Simulation summary

We ran RPBE on r2SCAN geometries on In_Nb substitutional defect in amorphous NbN (mean over sites) (remark: not checked against measurements; a learned potential made the glass; some hops differ from the host atom's; some hops end in hardly any well; sites were chosen for an easy hop of the host's atom) and found that its activation energy of the vacancy hop relative to Nb's own (barrier difference less binding) is -1.36 eV.